Simulation summary

Compound  Symmetry  Case  Theory  Remark  Result
SiAsS  -  nanosheet  hybrid DFT (HSE06)  -  theoretical largest energy gap near the Fermi level 2.528 eV; theoretical HOMO-LUMO energy gap ΔE_HL 2.528 eV
rhombohedral MgTe  #166  Bi at the Mg position (Bi_Mg), sublattice concentration 1/14  rSCAN  doubtful: it includes the strain energy of another functional's geometry  energy of substitution 2.80 eV